GdInCl₆ (space group C2/c, #15) | rev-vdW-DF2+SOC | maximum local spin moment: 6.725 Bohr magnetons | maximum on-site orbital magnetic moment (absolute value): 0.027 Bohr magnetons
manganese(III) bromide (space group R-3, #148), AFM, alternating (0001) planes | r²SCAN+rVV10 | maximum local spin moment: 3.968 Bohr magnetons | E − EFM (FM-initialized reference): 26.67 meV per Mn atom